Calculated properties

Formula & System & Method & Remark & Enthalpy of mixing from the two-dimensional end members PtSSe and PtTeSe of the same structure type [meV atom⁻¹] \\
\hline
Pt3Te2SSe3 & ultrathin sheet & PET-OMat-S (machine-learned potential) & doubtful: the cell and its end members may not have kept one structure & -2.878 \\
ordered PtTe0.75S0.25Se & ultrathin sheet & DFT (PBEsol) & doubtful: the cell and its end members may not have kept one structure & -2.242 \\
Pt3TeS2Se3 & ultrathin sheet & DFT (LDA) & doubtful: it includes the strain energy of another functional's geometry & -8.951 \\